Computed values

We ran Boltzmann equation in r²SCAN+U on Cu₂GaRhO₄ (P-3m1, no. 164) (temperature: 300) and found that its r2SCAN+U direction-averaged lattice thermal conductivity κL at room temperature is 34.6 W/(m·K), its lowest directional κL at room temperature (r2SCAN+U, phonon BTE) is 30.91 W/(m·K), its r2SCAN+U Boltzmann-transport phonon thermal conductivity anisotropy factor (highest/lowest direction) at room temperature is 1.36, its average frequency-normalised phonon broadening at room temperature from r2SCAN+U Boltzmann transport calculations is 1.43 % and its wave-like tunneling fraction of the lattice thermal conductivity at room temperature from the Boltzmann transport equation with r2SCAN+U is 0.52 %.
We ran Boltzmann equation in r²SCAN+U on Cu₃O₂ (Cmmm, no. 65) (temperature: 300) (remark: without scattering by spins) and found that its r2SCAN+U direction-averaged lattice thermal conductivity κL at room temperature is 9.80 W/(m·K), its lowest directional κL at room temperature (r2SCAN+U, phonon BTE) is 6.92 W/(m·K) and its r2SCAN+U Boltzmann-transport phonon thermal conductivity anisotropy factor (highest/lowest direction) at room temperature is 2.18.
We ran Boltzmann equation in r²SCAN+U on CuZn₄O₅ (I-4, no. 82) (temperature: 300) (remark: without scattering by spins) and found that its r2SCAN+U direction-averaged lattice thermal conductivity κL at room temperature is 5.50 W/(m·K), its lowest directional κL at room temperature (r2SCAN+U, phonon BTE) is 5.38 W/(m·K) and its r2SCAN+U Boltzmann-transport phonon thermal conductivity anisotropy factor (highest/lowest direction) at room temperature is 1.08.
We ran Boltzmann equation in r²SCAN+U on MgZnNi₃O₈ (R-3m, no. 166) (temperature: 300) and found that its r2SCAN+U direction-averaged lattice thermal conductivity κL at room temperature is 18.7 W/(m·K), its lowest directional κL at room temperature (r2SCAN+U, phonon BTE) is 7.42 W/(m·K), its r2SCAN+U Boltzmann-transport phonon thermal conductivity anisotropy factor (highest/lowest direction) at room temperature is 3.28, its average frequency-normalised phonon broadening at room temperature from r2SCAN+U Boltzmann transport calculations is 1.10 % and its wave-like tunneling fraction of the lattice thermal conductivity at room temperature from the Boltzmann transport equation with r2SCAN+U is 1.97 %.